Calculations on NbIr3(111) on top of disilicon dinitride oxide (100) with r2SCAN+rVV10 with HSE06 band edges (remark: this method failed a lab check: a barrier's change between two metals on one substrate) yield an electron barrier of 4.39 eV and a hole barrier of 2.26 eV.
Calculations on the lithium tantalate (11-20)/calcium oxide (100) heterointerface with r2SCAN+rVV10 with HSE06 band edges yield a valence offset (film less substrate) of -1.76 eV and a conduction offset (film less substrate) of -1.83 eV.
With r2SCAN+rVV10, we obtain for gallium phosphide (110) deposited on germanium(110), coincidence cell 3 a work of separation of 1.68 J/m², a shortest distance across of 2.39 Å and an interface dipole of 0.19 eV.
Calculations on lanthanum scandate (001) deposited on nickel(110) with r2SCAN+rVV10 (remark: this method missed its lab check) yield a static permittivity of the film along the normal of 29.6.
With r2SCAN+rVV10, we obtain for YGe3(010) deposited on calcium hydride iodide (001) a shortest distance across of 3.22 Å and an interface dipole of -0.16 eV.
With r2SCAN+rVV10, we obtain for dinickel silicide (001) deposited on barium zinc fluoride (010) (remark: this method failed a lab check: work of separation) a work of separation of 0.56 J/m².
With r2SCAN+rVV10, we obtain for titanium disilicide (001) [Fddd] deposited on cubic hafnium oxide (111) (remark: this method failed a lab check: work of separation) a work of separation of 1.29 J/m².
With DFT (r2SCAN), we obtain for Cl interstitial at the NiSi0.5Ge0.5/Si0.5Ge0.5 interface with NiSi0.5Ge0.5(010) ∥ Si0.5Ge0.5(001) (1.62 × 10¹⁴ atoms per square centimeter) (remark: a lone dopant may differ; an idealized interface; this method failed its lab check) an energy relative to the main interface site (as an interstitial, in the interior of Si0.5Ge0.5) of 1.63 eV, an energy relative to the main interface site (as an interstitial, in the interface) of 0.00 eV and an energy relative to the main interface site (as an interstitial, in the interior of NiSi0.5Ge0.5) of 2.78 eV.
With dielectric-dependent PBE0, we obtain for the Er0.6Sc0.4O1.5/InAlAs2 interface (remark: a learned potential made the glass; this method failed its lab check; 4f levels left out) a theoretical insulator gap of 5.768 eV.
Calculations on magnesium fluoride (110) deposited on indium vanadate (010) with r2SCAN+rVV10 yield a work of separation of 0.59 J/m², a shortest distance across of 2.02 Å and an interface dipole of 0.56 eV.
Calculations on the HgCdO2(100)/Cu2CdSnTe4(101) heterointerface with r2SCAN+rVV10 with HSE06 band edges yield a valence offset (film less substrate) of -1.78 eV and a conduction offset (film less substrate) of -0.44 eV.
Calculations on SiGe(110) deposited on antimony selenide (101) with r2SCAN+rVV10 yield a work of separation of 1.03 J/m², a shortest distance across of 2.34 Å and an interface dipole of -0.08 eV.
With r2SCAN with HSE06 band edges, we obtain for alumina with a crystalline Hf3TiC4 overlayer, with 2 O/nm² at the interface (remark: a learned potential made the glass; doubtful) a hole barrier of 4.845 eV.
Calculations on Zr5Ge3/6H-SiC(000-1) with DFT (r2SCAN) yield an interface energy of 1.92 J/m².
With r2SCAN+rVV10, we obtain for zirconia(101) (tetragonal zirconia type) covered by osmium(0001) (remark: this method failed a lab check: a work of adhesion's change between two substrates) a work of separation of 1.54 J/m², a work of adhesion (at most twice the metal's surface energy) of 1.54 J/m² and a contact angle of 125 degrees.
With r2SCAN+rVV10, we obtain for Fm-3m LaH2(111) on Pm-3m RuAl(110) a work of separation of 2.62 J/m², a shortest distance across of 1.70 Å and a contact potential of -2.23 eV.
With r2SCAN+rVV10 with HSE06 band edges, we obtain for the boron arsenide (110)/thallium iodide (010) heterointerface a valence offset (film less substrate) of 1.28 eV.
With r2SCAN+rVV10, we obtain for Im-3m W(111) on P-3m1 Pd3P2S8(0001) (remark: this method failed a lab check: work of separation) a work of separation of 3.10 J/m².
Calculations on hexagonal molybdenum ditelluride (0001) deposited on zinc fluoride (100) with r2SCAN+rVV10 yield a work of separation of 0.29 J/m², a shortest distance across of 3.20 Å and an interface dipole of -0.32 eV.
Calculations on Si-terminated X1 oxyorthosilicate-type lanthanum oxyorthosilicate (010) covered by rhodium(111) with r2SCAN+rVV10 (remark: this method failed a lab check: a work of adhesion's change between two substrates) yield a work of separation of 1.15 J/m², a work of adhesion (at most twice the metal's surface energy) of 1.15 J/m² and a contact angle of 125 degrees.
Calculations on Pm-3m HfRu(110) on Fd-3m Ge(110) with r2SCAN+rVV10 yield a shortest distance across of 2.51 Å and an interface dipole of -0.19 eV.
With DFT (r2SCAN), we obtain for Sc5Si3 on ZnO(000-1) an interface energy of -4.37 J/m².
With DFT (r2SCAN), we obtain for alumina with a crystalline TaAlC2 overlayer, with 4.5 O/nm² at the interface (remark: a learned potential made the glass) a work function of the parted electrode of 4.823 eV.
With r2SCAN with HSE06 band edges, we obtain for hafnium oxide with a crystalline Ti3TaN4 overlayer, with 2 O/nm² at the interface (remark: a learned potential made the glass; doubtful) a hole barrier of 3.905 eV.